First-principles data

Formula, Space group, Case, Functional, Result
La₂C₃N₆, R-3c, -, hybrid DFT (HSE06), theoretical minimum vertical gap between the valence and conduction bands 5.00 eV; theoretical E_g (with SOC) 4.94 eV; ρ 3.11 g/cm^3; signed distance to the hull of all other phases (positive above) 21 meV/atom
GaZnAsS, R3m, "temperature: 300, mass of: S, mass: 74.9", "Boltzmann equation in r2SCAN, with S's mass set to 74.9", "off-diagonal share of the phonon thermal conductivity at 300 K from r2SCAN Boltzmann transport with one atomic species assigned a different mass 0.50 %; relative weight of four-phonon processes in the scattering of heat-conducting phonons at 300 K after changing the mass of one atomic species (r2SCAN Boltzmann transport) 9.5 %; phonon mean free path at 50% cumulative lattice thermal conductivity at 300 K (BTE, r2SCAN, one element's mass changed) 106.8 nm; r2SCAN phonon thermal conductivity in the a direction at 300 K from Boltzmann transport theory with one element's mass artificially altered 16.91 W/(m·K); b-direction κ_ph at 300 K from the Peierls–Boltzmann equation at the r²SCAN level, with one element assigned a different atomic mass 16.91 W/(m·K); κ_L along c at 300 K (r2SCAN BTE, mass of one atomic species changed) 16.22 W/(m·K)"
chalcopyrite InLiTe₂, -, -, DFT (r2SCAN), net spin moment 0.00 μB per atom
InNaP₂Se₆, Fdd2, -, DFT (r2SCAN), bulk modulus B_0 15 GPa